First-principles data

compound & system & functional & remark & isotropic ¹H hyperfine coupling [MHz] & principal ¹H hyperfine value (smallest in size) [MHz] & principal ¹H hyperfine value (middle in size) [MHz] & principal ¹H hyperfine value (largest in size) [MHz] \\
\hline
amorphous InGaZnO4 & H atom (neighbours Zn at 1.70 Å (which has 4 O), Zn at 1.86 Å (4 O); nearest O at 2.69 and 2.71 Å) at an O vacancy holding one H (charge 0; as H on metal; the missing O was bonded to 1 In, 1 Ga and 2 Zn; nearest metals Zn at 2.0 Å, Zn at 2.0 Å, Ga at 2.5 Å, In at 2.6 Å and Ga at 3.3 Å) & r2SCAN & not checked against measurements; a learned potential made the glass; this form is never the stable one in HSE06 & 8.2 & 7.3 & 7.5 & 9.9 \\
a-InGaZnO (In:Ga:Zn = 1:4:1) & H atom (neighbours Ga at 1.60 Å (which has 3 O), Ga at 2.07 Å (3 O); nearest O at 2.62 and 2.81 Å) at an O vacancy holding one H (charge 0; as H on metal; the missing O was bonded to 2 Ga and 1 Zn; nearest metals Ga at 1.8 Å, Ga at 1.9 Å, Zn at 2.1 Å, Zn at 3.5 Å and In at 3.7 Å) & LAK on r2SCAN geometries & not checked against measurements; a learned potential made the glass; it may ionize in a larger cell; this form is never the stable one in HSE06 & -42.7 & -11.2 & -58.5 & -58.5 \\
a-InGaZnO (In:Ga:Zn = 3:1:2) & H atom (neighbours In at 1.89 Å (which has 4 O), In at 1.91 Å (5 O); nearest O at 2.33 and 2.35 Å) at an O vacancy with one H 3.6 Å away (charge 0; as H on metal; the missing O was bonded to 3 In and 1 Ga; the metals nearest to the vacant site are Zn at 1.7 Å, Ga at 1.8 Å, In at 2.5 Å, Zn at 2.9 Å and Zn at 3.5 Å) & r2SCAN & not checked against measurements; a learned potential made the glass; this form is never the stable one in HSE06 & 30.7 & 30.1 & 30.2 & 31.9 \\
amorphous InGaO_x (In/Ga = 1/5) & H atom (neighbours Ga at 1.58 Å (which has 3 O), In at 2.16 Å (4 O); nearest O at 2.46 and 2.58 Å) at an O vacancy with one H 3.0 Å away (charge 0; as H on metal; the missing O was bonded to 3 Ga; the metals nearest to the vacant site are Ga at 1.6 Å, Ga at 1.8 Å, Ga at 2.2 Å, Ga at 3.5 Å and Ga at 3.5 Å) & r2SCAN & not checked against measurements; a learned potential made the glass; this form is never the stable one in HSE06 & 6.4 & 4.3 & 4.6 & 10.4 \\